1. SrAgF4 in C2/m, no. 12: r²SCAN Vzz(F) 9.62 ×10²¹ V/m², asymmetry parameter of the electric field gradient at F 0.07